DFT results

180° domain wall of (010) orientation in HfO<sub>2</sub> in its polar orthorhombic Pca2_1 structure, Pbca-type wall configuration (polar layers in register, tetragonal pattern reversed) at a biaxial strain of +2% across the polar axis / r2SCAN+rVV10 / l<sub>av</sub>(Hf), domain interior 2.163 Å / mean bond distance around Hf atoms at the domain wall 2.160 Å / mean bond length about Hf atoms at the energy maximum along the wall-migration path 2.152 Å